| Compound | Space group | Method | Result |
|---|---|---|---|
| Cs3LaY2S6 | C2/m, no. 12 | r2SCAN+rVV10 | rms displacement at 298 K (Y, a) 0.086 Å; rms displacement at 298 K (Y, b) 0.086 Å; rms displacement at 298 K (Y, c) 0.095 Å; rms displacement at 298 K (S, a) 0.097 Å; rms displacement at 298 K (S, b) 0.097 Å; rms displacement at 298 K (S, c) 0.098 Å |
| ZnMnGa4Se8 | P-4, no. 81 | r2SCAN+rVV10 | rms displacement at 298 K (Se, c) 0.102 Å; rms displacement at 298 K (Se, perpendicular to c) 0.101 Å |
| MgZn3(CO3)4 | R-3 | DFT-r2SCAN | rms displacement at 298 K (Mg, c) 0.079 Å; rms displacement at 298 K (Mg, perpendicular to c) 0.074 Å; rms displacement at 298 K (Zn, c) 0.084 Å; rms displacement at 298 K (Zn, perpendicular to c) 0.078 Å; rms displacement at 298 K (C, c) 0.076 Å; rms displacement at 298 K (C, perpendicular to c) 0.068 Å |
| La6PtO12 | R-3, no. 148 | DFT-r2SCAN | rms displacement at 298 K (La, c) 0.073 Å; rms displacement at 298 K (La, perpendicular to c) 0.074 Å; rms displacement at 298 K (Pt, c) 0.058 Å; rms displacement at 298 K (Pt, perpendicular to c) 0.061 Å; rms displacement at 298 K (O, c) 0.088 Å; rms displacement at 298 K (O, perpendicular to c) 0.091 Å |
| ZnVO3 | P-1 | r2SCAN+U | rms displacement at 298 K (O, a) 0.077 Å; rms displacement at 298 K (O, b) 0.080 Å; rms displacement at 298 K (O, c) 0.079 Å |
| CeHf3O8 | P-1, no. 2 | DFT-r2SCAN | rms displacement at 298 K (O, a) 0.078 Å; rms displacement at 298 K (O, b) 0.082 Å; rms displacement at 298 K (O, c) 0.081 Å |
| inverse spinel magnesium gallium oxide | Imma, no. 74 | DFT-r2SCAN | rms displacement at 298 K (O, a) 0.066 Å; rms displacement at 298 K (O, b) 0.065 Å; rms displacement at 298 K (O, c) 0.065 Å |
| ferrous sulphite | R-3, no. 148 | r2SCAN+U | rms displacement at 298 K (Fe, c) 0.094 Å; rms displacement at 298 K (Fe, perpendicular to c) 0.092 Å; rms displacement at 298 K (S, c) 0.088 Å; rms displacement at 298 K (S, perpendicular to c) 0.082 Å; rms displacement at 298 K (O, c) 0.105 Å; rms displacement at 298 K (O, perpendicular to c) 0.102 Å |
| SnGe3O8 | Immm, no. 71 | DFT-r2SCAN | rms displacement at 298 K (Sn, a) 0.043 Å; rms displacement at 298 K (Sn, b) 0.058 Å; rms displacement at 298 K (Sn, c) 0.051 Å; rms displacement at 298 K (Ge, a) 0.047 Å; rms displacement at 298 K (Ge, b) 0.052 Å; rms displacement at 298 K (Ge, c) 0.061 Å |
| MgZrNi2Sb2 | I-42d, no. 122 | DFT-r2SCAN | rms displacement at 298 K (Sb, c) 0.066 Å; rms displacement at 298 K (Sb, perpendicular to c) 0.066 Å |
| ZnPt3O6 | Cmmm, no. 65 | DFT-r2SCAN | rms displacement at 298 K (Zn, a) 0.109 Å; rms displacement at 298 K (Zn, b) 0.083 Å; rms displacement at 298 K (Zn, c) 0.077 Å; rms displacement at 298 K (Pt, a) 0.048 Å; rms displacement at 298 K (Pt, b) 0.051 Å; rms displacement at 298 K (Pt, c) 0.053 Å |
| AgCd2AlTe4 | I-42m | r2SCAN+rVV10 | rms displacement at 298 K (Ag, c) 0.179 Å; rms displacement at 298 K (Ag, perpendicular to c) 0.175 Å; rms displacement at 298 K (Cd, c) 0.152 Å; rms displacement at 298 K (Cd, perpendicular to c) 0.153 Å; rms displacement at 298 K (Al, c) 0.119 Å; rms displacement at 298 K (Al, perpendicular to c) 0.124 Å |
| YInTeSe | R3m, no. 160 | r2SCAN+rVV10 | rms displacement at 298 K (Y, c) 0.138 Å; rms displacement at 298 K (Y, perpendicular to c) 0.096 Å; rms displacement at 298 K (In, c) 0.174 Å; rms displacement at 298 K (In, perpendicular to c) 0.176 Å; rms displacement at 298 K (Te, c) 0.124 Å; rms displacement at 298 K (Te, perpendicular to c) 0.109 Å |
| Be3(PO4)2·2H2O | C2/c, no. 15 | DFT-r2SCAN | rms displacement at 298 K (Be, a) 0.089 Å; rms displacement at 298 K (Be, b) 0.087 Å; rms displacement at 298 K (Be, c) 0.087 Å; rms displacement at 298 K (H, a) 0.187 Å; rms displacement at 298 K (H, b) 0.187 Å; rms displacement at 298 K (H, c) 0.204 Å |
| Ba2BiFeS5 | Pnma, no. 62 | r2SCAN+rVV10 | rms displacement at 298 K (Ba, a) 0.107 Å; rms displacement at 298 K (Ba, b) 0.100 Å; rms displacement at 298 K (Ba, c) 0.114 Å; rms displacement at 298 K (Bi, a) 0.104 Å; rms displacement at 298 K (Bi, b) 0.109 Å; rms displacement at 298 K (Bi, c) 0.119 Å |
| CuCrSnS4 | Imma, no. 74 | DFT-r2SCAN | rms displacement at 298 K (Cu, a) 0.107 Å; rms displacement at 298 K (Cu, b) 0.104 Å; rms displacement at 298 K (Cu, c) 0.104 Å; rms displacement at 298 K (Cr, a) 0.073 Å; rms displacement at 298 K (Cr, b) 0.076 Å; rms displacement at 298 K (Cr, c) 0.074 Å |
| BaZnSnF6 | P3, no. 143 | DFT-r2SCAN | rms displacement at 298 K (Ba, c) 0.102 Å; rms displacement at 298 K (Ba, perpendicular to c) 0.118 Å; rms displacement at 298 K (Zn, c) 0.138 Å; rms displacement at 298 K (Zn, perpendicular to c) 0.092 Å; rms displacement at 298 K (Sn, c) 0.113 Å; rms displacement at 298 K (Sn, perpendicular to c) 0.122 Å |
| La2MnO6 | C2/c, no. 15 | r2SCAN+U | rms displacement at 298 K (O, a) 0.111 Å; rms displacement at 298 K (O, b) 0.109 Å; rms displacement at 298 K (O, c) 0.099 Å |
| Rb2Se3 | Cmc21, no. 36 | r2SCAN+rVV10 | rms displacement at 298 K (Rb, a) 0.168 Å; rms displacement at 298 K (Rb, b) 0.149 Å; rms displacement at 298 K (Rb, c) 0.162 Å; rms displacement at 298 K (Se, a) 0.142 Å; rms displacement at 298 K (Se, b) 0.152 Å; rms displacement at 298 K (Se, c) 0.154 Å |
| Ba2Lu2O5 | Ima2, no. 46 | DFT-r2SCAN | rms displacement at 298 K (Ba, a) 0.081 Å; rms displacement at 298 K (Ba, b) 0.088 Å; rms displacement at 298 K (Ba, c) 0.098 Å; rms displacement at 298 K (Lu, a) 0.076 Å; rms displacement at 298 K (Lu, b) 0.070 Å; rms displacement at 298 K (Lu, c) 0.072 Å |
| LBO (LBO) | Pna21, no. 33 | DFT-r2SCAN | rms displacement at 298 K (Li, a) 0.130 Å; rms displacement at 298 K (Li, b) 0.100 Å; rms displacement at 298 K (Li, c) 0.139 Å; rms displacement at 298 K (B, a) 0.080 Å; rms displacement at 298 K (B, b) 0.073 Å; rms displacement at 298 K (B, c) 0.080 Å |
| Nb2V2C3 | C2/m, no. 12 | DFT-r2SCAN | rms displacement at 298 K (C, a) 0.060 Å; rms displacement at 298 K (C, b) 0.057 Å; rms displacement at 298 K (C, c) 0.060 Å |
| NiMn4O8 | C2/m | r2SCAN+U | rms displacement at 298 K (O, a) 0.080 Å; rms displacement at 298 K (O, b) 0.066 Å; rms displacement at 298 K (O, c) 0.075 Å |
| YPdGa2 | Cmcm, no. 63 | DFT-r2SCAN | rms displacement at 298 K (Ga, a) 0.089 Å; rms displacement at 298 K (Ga, b) 0.093 Å; rms displacement at 298 K (Ga, c) 0.077 Å |